Calculated properties

At the r2SCAN level, AlRuMnV (F4̄3m) shows a μ_0M of 0.23 T and a Fermi-level spin polarization of -92 %. According to r2SCAN, Ga₆Co₆Ca (Immm) has a μ_0M of 0.62 T and a Fermi-level spin polarization of -33 %. At the r2SCAN+U level, MnLaO₄ (P2₁/c) shows a μ_0M of 0.28 T. According to r2SCAN+U, KMnGa₂(PO₄)₃·2H₂O (C2/c) has a μ_0M of 0.20 T. At the r2SCAN+rVV10 level, NbFe₂Te₃ (P2₁/m) shows a μ_0M of 0.38 T and a Fermi-level spin polarization of -44 %. At the r2SCAN+U+rVV10 level, copper(II) tetrachloroaluminate (P2₁/c) shows a μ_0M of 0.042 T. According to r2SCAN, GdFeB4 (Pbam) has a μ_0M of 1.09 T and a Fermi-level spin polarization of -21 %. According to r2SCAN+U, CeLaNa₂F₈ (I4̄m2) has a μ_0M of 0.065 T. At the r2SCAN level, TiCr₄Se₈ (P3̄m1) shows a μ_0M of 0.51 T and a Fermi-level spin polarization of 29 %. At the r2SCAN level, Al₂NiSc₆ (P6̄2m) shows a μ_0M of 0.19 T and a Fermi-level spin polarization of 61 %. According to r2SCAN+rVV10, PuRb₂Cl₆ (P6₃mc) has a μ_0M of 0.17 T. At the r2SCAN+U level, CoLi₂P₄O₁₂ (C2/c) shows a μ_0M of 0.15 T. According to r2SCAN, HfNi6Al (P4/mmm) has a μ_0M of 0.069 T and a Fermi-level spin polarization of -77 %. According to r2SCAN, LiAgPuF6 (P-31c) has a μ_0M of 0.35 T. According to r2SCAN, Ag3PtCl2F6 (C2/m) has a μ_0M of 0.031 T and a Fermi-level spin polarization of -47 %. According to r2SCAN, MnTiGe (P6̄2m) has a μ_0M of 0.66 T and a Fermi-level spin polarization of 22 %.